We ran r2SCAN meta-GGA on an O atom (bonded to 2 In and 1 Zn at 1.94 to 2.10 Å) in low-density a-InGaZnO4 model with ρ = 4.75 g·cm⁻³ (defect-free, quenched sample 7) (remark: such values missed their lab check; a learned potential made the glass) and found that its ¹⁷O C_Q is 4.22 MHz and its asymmetry ηQ of the quadrupole coupling tensor is 0.74.